First-principles data

Compound; Case; Method; Remark; Result
gas-phase reaction BMe2(iPr) → BMe2 + iPr; -; ωB97M(2)//PBE0-D3(BJ); not checked against measurements; bond dissociation enthalpy at 298 K 407.5 kJ mol⁻¹
gas-phase reaction Lu(OtBu)3 → Lu(OtBu)2 + OtBu; -; ωB97M(2)//PBE0-D3(BJ); not checked against measurements; bond dissociation enthalpy at 298 K 443.7 kJ mol⁻¹
gas-phase reaction ZrCl2 → ZrCl + Cl; -; ωB97M(2)//PBE0-D3(BJ); "not checked against measurements; a ground state's spin is unsure; spin-orbit coupling is treated only roughly"; bond dissociation enthalpy at 298 K 526.7 kJ mol⁻¹
gas-phase reaction GeH3(OiPr) → GeH3 + OiPr; -; ωB97M(2)//PBE0-D3(BJ); not checked against measurements; bond dissociation enthalpy at 298 K 373.7 kJ mol⁻¹
gas-phase reaction Cr(CO)5(OH2) → Cr(CO)5 + H2O; -; CCSD(T)//PBE0-D3(BJ); a structure keeps a stray imaginary mode; bond dissociation enthalpy at 298 K 78.0 kJ mol⁻¹
gas-phase reaction Hf(OH)3 → Hf(OH)2 + OH; -; ωB97M-V//PBE0-D3(BJ); not checked against measurements; "bond dissociation enthalpy at 298 K 510.0 kJ mol⁻¹; Δ_rG (298 K, 1 bar) 473 kJ mol⁻¹; Δ_rG (500 K, 1 bar) 447 kJ mol⁻¹; Δ_rG (700 K, 1 bar) 422 kJ mol⁻¹"
gas-phase reaction SiCl3(OPh) → SiCl3 + OPh; -; r²SCAN-D4//PBE0-D3(BJ); not checked against measurements; bond dissociation enthalpy at 298 K 376.3 kJ mol⁻¹
the gas-phase reaction BCl2(NSi2H6) → BCl2 + NSi2H6; NSi2H6: disilylamido; PBE0-D3(BJ); not checked against measurements; "bond dissociation enthalpy at 298 K 551.5 kJ mol⁻¹; molar reaction entropy Δ_rS_m at 298 K and 1 bar 209 J/(mol K)"
gas-phase reaction AlH2Br → AlHBr + H; -; PBE0-D3(BJ); not checked against measurements; "bond dissociation enthalpy at 298 K 327.4 kJ mol⁻¹; molar reaction entropy Δ_rS_m at 298 K and 1 bar 120 J/(mol K)"
gas-phase reaction PMe2 → PMe + Me; -; ωB97M-V//PBE0-D3(BJ); -; "bond dissociation enthalpy at 298 K 291.8 kJ mol⁻¹; Δ_rG (298 K, 1 bar) 248 kJ mol⁻¹; Δ_rG (500 K, 1 bar) 219 kJ mol⁻¹; Δ_rG (700 K, 1 bar) 189 kJ mol⁻¹"
gas-phase reaction ZrCp2Br2 → ZrCp2Br + Br; -; r²SCAN-D4//PBE0-D3(BJ); not checked against measurements; bond dissociation enthalpy at 298 K 359.2 kJ mol⁻¹
gas-phase reaction Bi(iPr)3 → Bi(iPr)2 + iPr; -; CCSD(T)//PBE0-D3(BJ); not checked against measurements; bond dissociation enthalpy at 298 K 193.1 kJ mol⁻¹
gas-phase reaction Co(OAc)2 → Co(OAc) + OAc; -; r²SCAN-D4//PBE0-D3(BJ); not checked against measurements; bond dissociation enthalpy at 298 K 447.9 kJ mol⁻¹
gas-phase reaction TiCl(NH2)3 → TiCl(NH2)2 + NH2; -; PBE0-D3(BJ); not checked against measurements; "bond dissociation enthalpy at 298 K 339.0 kJ mol⁻¹; molar reaction entropy Δ_rS_m at 298 K and 1 bar 172 J/(mol K)"
gas-phase reaction BiHCl2 → BiCl2 + H; -; ωB97M(2)//PBE0-D3(BJ); not checked against measurements; bond dissociation enthalpy at 298 K 222.1 kJ mol⁻¹
gas-phase reaction Pb(OiPr)4 → Pb(OiPr)3 + OiPr; -; r²SCAN-D4//PBE0-D3(BJ); not checked against measurements; bond dissociation enthalpy at 298 K 164.2 kJ mol⁻¹
gas-phase reaction ZnMeEt → ZnMe + Et; -; PBE0-D3(BJ); the same calculation in ωB97M-V missed its lab check; "bond dissociation enthalpy at 298 K 267.2 kJ mol⁻¹; molar reaction entropy Δ_rS_m at 298 K and 1 bar 161 J/(mol K)"
gas-phase reaction Sn(SiMe3)Cl3 → SnCl3 + SiMe3; -; r²SCAN-D4//PBE0-D3(BJ); -; bond dissociation enthalpy at 298 K 277.6 kJ mol⁻¹
gas-phase reaction ZnMe(OPh) → ZnMe + OPh; -; ωB97M(2)//PBE0-D3(BJ); not checked against measurements; bond dissociation enthalpy at 298 K 320.0 kJ mol⁻¹
the gas-phase reaction GaCl(OiPr)2 → GaCl(OiPr) + OiPr; -; CCSD(T)//PBE0-D3(BJ); not checked against measurements; bond dissociation enthalpy at 298 K 386.1 kJ mol⁻¹
gas-phase reaction IrCp(CO)(PF3) → IrCp(CO) + PF3; -; ωB97M-V//PBE0-D3(BJ); "not checked against measurements; a ground state's spin is unsure"; "bond dissociation enthalpy at 298 K 281.2 kJ mol⁻¹; Δ_rG (298 K, 1 bar) 225 kJ mol⁻¹; Δ_rG (500 K, 1 bar) 186 kJ mol⁻¹; Δ_rG (700 K, 1 bar) 147 kJ mol⁻¹"
gas-phase reaction In(CF3)Cl2 → InCl2 + CF3; -; ωB97M-V//PBE0-D3(BJ); not checked against measurements; "bond dissociation enthalpy at 298 K 234.8 kJ mol⁻¹; Δ_rG (298 K, 1 bar) 188 kJ mol⁻¹; Δ_rG (500 K, 1 bar) 154 kJ mol⁻¹; Δ_rG (700 K, 1 bar) 121 kJ mol⁻¹"
the gas-phase reaction TiI(OMe)3 → TiI(OMe)2 + OMe; -; r²SCAN-D4//PBE0-D3(BJ); not checked against measurements; bond dissociation enthalpy at 298 K 396.7 kJ mol⁻¹
gas-phase reaction ZnCl(OMe) → Zn(OMe) + Cl; -; ωB97M-V//PBE0-D3(BJ); -; "bond dissociation enthalpy at 298 K 437.4 kJ mol⁻¹; Δ_rG (298 K, 1 bar) 398 kJ mol⁻¹; Δ_rG (500 K, 1 bar) 371 kJ mol⁻¹; Δ_rG (700 K, 1 bar) 343 kJ mol⁻¹"